First-principles data

## lutetium platinum silicide (LuPt₂Si₂) (I4/mmm, No. 139)
DFT-r2SCAN results
density: 12.34 g/cm³
energy above competing phases: 62 meV/atom
cohesive energy: 6.02 eV/atom
states at Fermi level: 0.52 per eV per atom

## Li4Zn5Si3 (P-6m2), wavelength: 633, thickness: 10
PBEsol, for the best-conducting or the mean polarisation results
energy of the lowest plasmon for the best-conducting or the mean polarisation: 14.28 eV

## Hf₅Si₃N (P6₃/mcm, No. 193)
PBEsol, Reuss's bound at 300 K results
Reuss bulk modulus at 300 K by PBEsol: 168.3 GPa

## rubidium hafnium fluoride (Rb₂HfF₆) (Fm3̄m, No. 225)
DFT-r2SCAN results
remark: without LO-TO splitting
highest zone-center phonon frequency: 595 cm⁻¹